First-principles data

Compound & Symmetry & Method & Mean plasma frequency [eV] \\
\hline
GeTa5N4 & P-6m2 & r2SCAN, from the Fermi surface & 2.99 \\